According to ωB97X-D3(BJ), the gas-phase insertion InF3 + GeH2 → In(GeH2F)F2 has a Hirshfeld atomic charge q(In) in the product of 0.70 e and a Hirshfeld atomic charge q(Ge) in the product of 0.33 e.